When GeTe2 in I4/mmm is calculated with LDA (remark: doubtful), the electronic density of states near the Fermi level (within about 0.2 eV) is 0.440 states/eV per atom.

We ran MACE-MPA-0 (machine-learned potential) on RuCu3Al4 in P4/mmm and found that its formation enthalpy is -0.4 eV/atom.

We ran GGA-PBEsol on In3Al2As4Sb in R3m and found that its formation enthalpy is -0.2 eV/atom.

We ran BLYP on Co2HfSi2 in I4/mmm (+3% biaxial strain in the (100) plane, other dimensions held) and found that its electronic density of states near the Fermi level (within about 0.2 eV) is 0.626 states/eV per atom, its elastic strain energy is 28.29 meV per atom and its average in-plane stress (tensile positive) is 10.17 GPa.

When Co3Ir3Ni2Si4 in I-42m is calculated with HSEsol, the volume per atom is 13 Å^3/atom.

When Nd2AuZnSi2 in P-6m2 (at 6 GPa) is calculated with HSE03 (remark: doubtful: the run may have ended in a false, metastable or unconverged electronic or spin state), the net magnetization is 1.2 Bohr magnetons per atom.

When WCrSi2C4 in P3m1 is calculated with vdW-DF-cx, the electronic density of states near the Fermi level (within about 0.2 eV) is 0.389 states/eV per atom, the spin polarisation near the Fermi level is 4.63 % and the maximum local spin moment is 1.808 Bohr magnetons.

When ScNbO4 in Pnc2 is calculated with r²SCAN, the lowest zone-center optical phonon frequency (negative if imaginary) is 154.0 cm-1.

We ran BLYP on KRhF6 in R-3 (remark: doubtful: it includes the strain energy of another functional's geometry) and found that its formation enthalpy is -1.9 eV/atom.

We ran sX-LDA on AlB2P2Sb in P3m1 and found that its calculated direct gap Eg,dir is 0.926 eV.

We ran LDA on SnPtS3Te in P3m1 (remark: doubtful: it relaxed to a cell whose proportions differ from the given one's by over 8%) and found that its formation enthalpy is -0.4 eV/atom.

When TiVSi in P4/nmm is calculated with HSEsol, the electronic density of states near the Fermi level (within about 0.2 eV) is 0.416 states/eV per atom.

We ran rVV10 on YHBr2 in P6_3/mmc (-2.4% biaxial strain in the (0001) plane) and found that its lowest zone-center optical phonon frequency (negative if imaginary) is 19.42 cm-1.

When W3VGeSi7 in P4mm is calculated with vdW-DF3-opt2, the electronic density of states near the Fermi level (within about 0.4 eV) is 0.240 states/eV per atom.

We ran PET-MAD-S 1.6 (machine-learned potential) on ZrAgAl2 in P4/mmm and found that its G_VRH is 54.37 GPa, its isotropic Young's modulus in the Voigt–Reuss–Hill (VRH) scheme is 137.6 GPa, its elastic modulus C11 is 149.4 GPa, its elastic modulus C12 is 66.46 GPa, its elastic modulus C13 is 76.19 GPa and its elastic modulus C33 is 141.8 GPa.

We ran HSE on TiCr2Mn in F-43m and found that its volume per atom is 12 Å^3/atom.